formula; space group; case; method; remark; result
monoclinic HfO2; P21/c; Ca on Hf's site next to W on Hf's site, charge -1, spin 1/2, about C1 symmetry, nucleus: W with 7 O at 1.90 to 2.22 Å, part of the defect and with the most spin; PBEsol on HSE06 geometries; "transition-metal guests' couplings missed their lab check; the orbital term is left out, and may be large; the isotropic part lacks core polarization"; axial ¹⁸³W hyperfine coupling b (A∥ = a + 2b) 34.0 MHz
HfZrO4; Pc; Ga on Hf's site next to W on Hf's site, polar orthorhombic phase, Hf and Zr in alternate (001) planes, charge -1, spin 1, about C1 symmetry, nucleus: Zr with 7 O at 2.02 to 2.31 Å, 3.41 Å from the atom with the most spin; DD-PBE0 on HSE06 geometries; not checked against measurements; quadrupole coupling eQVzz/h of ⁹¹Zr -25.4 MHz
polar orthorhombic (Pca21) ZrO2 with Si on 3.12% of the cation sites and Ce on 3.12% of the cation sites; -; stress-free, one quasi-random Zr30SiCeO64 cell, single domain, axis 1 the long one and 3 along the polarization as counted from fluorite; HSE06; not checked against measurements; piezoelectric constant d33,f of a clamped film (along c) -4.24 pm/V
HCHO* → HCO* + H* on acac-precovered Rh(111) (1.9 acac/nm²); -; 1.57 nm² cell, acac: acetylacetonate; r²SCAN+rVV10//rev-vdW-DF2; "the same calculation in rev-vdW-DF2 missed its lab check on clean surfaces' barriers; the slab's lower magnetic state isn't used"; "activation barrier from the adsorbed reactant 0.12 eV; reverse activation barrier from the separately adsorbed products 0.54 eV"
organosilicate glass (SiCOH) with CH3/Si = 1/3 (Si30C10O55H30 model); -; reaction Si-CH3 + CH3OH → Si-OCH3 + CH4 of one molecule with one Si-CH3 bond, single typical bond, r = 1.83 Å, target Si (O 1.61, O 1.62, O 1.64, C 1.83 Å), departing C (3 H, 1 Si, at 110°, 111°, 112° to the bond); r²SCAN+rVV10; the glass is a bond-switching model; "zero-point correction to the energy of the molecule beside the bond before it reacts (relative to the free gas and the empty glass) 0.09 eV; zero-point correction to the transition-state energy (relative to the free gas and the empty glass) -0.06 eV; zero-point correction to the reaction energy (from the free gas and the empty glass, with the by-product removed to the gas) -0.01 eV"
aqueous oxidation of the Si-H bond of Si(SiH3)(CH3)(OH)-H (a cluster model of silicon with carbon) by peracetic acid; -; stepwise oxidative pathway, 1 M etchant, 3 added explicit waters; ωB97M-V/C-PCM//B3LYP-D4; this method missed its lab check; "Gibbs energy of the first intermediate relative to the separated reactants (adduct, 25 °C) 97.7 kJ/mol; Gibbs energy of the second intermediate relative to the separated reactants (adduct, 25 °C) 43.3 kJ/mol; Gibbs energy of the third transition state relative to the separated reactants (H-O forms, Si-H breaks, O-O breaks and H transfer, 25 °C) 115.0 kJ/mol"
α-cristobalite SiO2(101) with 4.9 single silanols per nm²; -; "etch step (*O)SnF3 + HF(g) → *OH + SnF4(g) (HF breaking the last Sn-O back bond; once the site has reacted with 2 HF; Sn in place of the reacting Si atom; the site also has a dative bond to *OH), 1.63 nm² cell"; RPBE//r²SCAN+rVV10; r2SCAN+rVV10 missed its lab check on barriers; "activation barrier (from the adsorbed state) 1.01 eV; transition-state energy (relative to the separated reactants) 0.63 eV; reverse barrier (from the adsorbed products) 0.52 eV; overall barrier (largest rise from any state to a later one, desorption included) 1.01 eV"
4H-SiC; -; F interstitial defect neighboring a S substitutional on C (F_i–S_C), 4H host, defect with charge +1 and Cs point-group symmetry; r²SCAN; further local modes may be missing; "mean distance from F to 3 Si neighbours (for the defect's F) 1.924 Å; net spin moment 0 μB"
hydroxylated α-Al2O3(0001) surface with 15.3 bridging OH groups per nm²; -; "O atom (in CH3AlClO3; bonded to O and Al; accepting an H bond from O) of the adsorbed product of the step O-AlMeCl* + O3 → O-AlCl(OOOMe)* (earlier: AlMe2Cl monomer binds at O-H and loses Me as CH4), surface coverage 0.73 nm⁻²"; PBEsol ΔSCF on r²SCAN+rVV10 geometries; "its lab check passed, but had no case like this; the product may have lower forms; less sure, as electrons probably drifted into a level that the hole pulls down"; "core-level O 1s binding energy (from the vacuum level of the adsorbate-free surface, calibrated to one measured line) 536.17 eV; core-level O 1s binding-energy shift (relative to the substrate's own line) 1.83 eV"
amorphous indium gallium zinc oxide with an atomic ratio of In:Ga:Zn = 3:1:1; -; O atom (neighbours Ga at 1.91 Å (which has 5 O), In at 2.07 Å (5 O), In at 2.15 Å (6 O)), pristine structure from quench run 5, 1 eV line broadening, absolute energy scale set by the measured peak of ZnO; LAK with a full core hole on r²SCAN geometries; "such values missed their lab check; a learned potential made the glass"; peak energy of the O K-edge absorption (5th of 5 peaks) 543.0 eV
C_O defect near the interface between amorphous HfO2 and the amorphous InGa3Zn2O8 beneath it; -; 6.8 Å into the a-InGa3Zn2O8 from interface 2; HISS; "one site in one model; a metastable level in HSE06; includes a wider rearrangement of the stack; the same calculation in HSE06 missed its lab check"; transition level above valence band of amorphous InGa3Zn2O8 (+3/+2) 2.34 eV
the reaction N2H4* → NH2NH* + H* on Ru(10-15) precovered with 1.8 PhEt per nm²; -; 1.69 nm² cell, PhEt: ethylbenzene; harmonic transition-state theory on optB88-vdW//rev-vdW-DF2; the same calculation in rev-vdW-DF2 missed its lab check on clean surfaces' barriers; "log10 of the forward rate constant in s⁻¹ (200 °C) 8.1; log10 of the forward rate constant in s⁻¹ (300 °C) 9.0; log10 of the forward rate constant in s⁻¹ (400 °C) 9.7; log10 of the backward rate constant in s⁻¹ (300 °C, per site at unit coverages) 1.4"
bare Mo(110); -; Si atom (bonded to F and 3 C) of intact adsorbed SiMe3F, coverage 0.89 per nm²; RPBE ΔSCF on r²SCAN+rVV10 geometries; "its lab check passed, but had no case like this; at best metastable, as a reacted form is lower; the hole is probably overscreened in this small cell"; core-level Si 2p3/2 binding energy (from the Fermi level, calibrated to one measured line) 101.93 eV
W; Pm-3n; interstitial Cl, most stable site, Cl next to 5 W; r²SCAN; rough, from a coarse k-mesh; relaxation volume 16.3 Å³
amorphous indium gallium zinc oxide with an atomic ratio of In:Ga:Zn = 1:4:1; -; "In atom (with a share of the trapped electrons; neighbours O at 2.15, 2.16, 2.23 and 2.32 Å; nearest metal Ga at 2.97 Å; 1.83 Å from the defect) at an O vacancy (charge 0; the missing O was bonded to 1 In and 2 Ga; nearest metals Ga at 1.8 Å, In at 1.8 Å, Ga at 2.6 Å, Ga at 3.3 Å and Ga at 3.3 Å)"; LAK on r²SCAN geometries; "such values missed their lab check, which had only other elements; a learned potential made the glass"; "quadrupole coupling C_Q of ¹¹⁵In -102 MHz; field-gradient asymmetry η 0.47"
GaN(10-10), with one F on each top Ga and one H on each top N; -; "Si atom (in C3H9Si; bonded to 3 C, and to F of the surface) of reacted SiMe3Cl (split into C3H9FSi (with F from the slab, with no bond to the surface) and Cl (on Ga)), surface coverage 1.01 nm⁻²"; PBEsol ΔSCF on r²SCAN+rVV10 geometries; "not checked against measurements; other products may be lower"; core-level Si 2p3/2 binding-energy shift (relative to Si bonded to 3 C and Cl in gaseous SiMe3Cl) 0.01 eV
Be-doped BAs (F-43m, 6.25% of B sites substituted, 2.3×10²¹ cm⁻³); -; periodically doped with neutral impurities, r2SCAN cell parameters from before doping, excluding SOC; r²SCAN; "not checked against measurements; the Fermi level is uncertain"; "Fermi level below the valence band edge 0.556 eV; Fermi level below the conduction band edge 1.855 eV"
the reaction cod* → cyclo[CH2CH2CHCHCH2CHCHCH]* + H* on Al/Cu-terminated θ-CuAl2(101); -; cod: 1,5-cyclooctadiene; RPBE//rev-vdW-DF2; the reactant is unbound in this method, so this means little; activation barrier from the adsorbed reactant 1.18 eV
cyclo[C(CHCH3)CHCHCHCH] adsorbed on Al-terminated NiAl(100); -; -; rev-vdW-DF2; this method missed its lab check on binding energies; "harmonic free energy of adsorption at 10 Pa (200 °C) -1.94 eV; harmonic free energy of adsorption at 10 Pa (300 °C) -1.65 eV; harmonic free energy of adsorption at 10 Pa (400 °C) -1.35 eV"
MgO; Fm-3m; Pb on Mg's site, neutral; PBEsol (partly with r²SCAN force constants) + T-matrix; not checked against measurements; lowest resonant phonon-scattering frequency (sharp or broad, from the scattering phase shifts) 2.8 THz
gas-phase conversion of Al(CH3)3 to Al(CH3)2(PH2) via protonolysis by PH3 with release of CH4; -; -; ωB97X-D3(BJ); -; "Al-P distance (new bond in the first product) 2.32 Å; Al-P Mayer bond order (new bond in the first product) 1.06; Hirshfeld charge on the Al in the first product 0.52 e; H-C distance (new bond in the second product) 1.10 Å; H-C Mayer bond order (new bond in the second product) 1.00"
2H-AlN; -; N-site vacancy neighboring a Zr substitutional on Al (VN–ZrAl), charge +1, spin 1/2, about Cs symmetry, nucleus: N with 4 Al at 1.88 to 1.89 Å, 3.7 Å from the atom with the most spin, mean of 2 alike; HSE06; -; "principal ¹⁴N hyperfine value (smallest in size) 7.35 MHz; principal ¹⁴N hyperfine value (middle in size) 7.44 MHz; principal ¹⁴N hyperfine value (largest in size) 11.7 MHz; core-polarization part of the isotropic ¹⁴N hyperfine coupling -1.21 MHz"
Cr(C2H7O7P2)(H2O)5²⁺ (aq); -; "octahedral, quartet, ligand bound by 1 phosphoryl O, protonated at alcohol O and phosphoryl O ×3; ligand, in any protonation state: 1-hydroxyethane-1,1-diphosphonate"; B3LYP-D4/C-PCM with no outer waters; -; "bond length from Cr to the ligand's phosphoryl O 1.900 Å; shortest bond length from Cr to water 1.982 Å; longest bond length from Cr to water 2.029 Å"
HCl-treated amorphous InGaZnO4 (bare before treatment, 3.4 HCl/nm² adsorbed); -; 1.16 nm² slab cell; r²SCAN+rVV10; "a rebuilt layer, which a real surface needn't reach; one patch of a glass that a learned potential made"; shift of the vacuum level from the unmodified surface (against the potential deep in the slab) -0.32 eV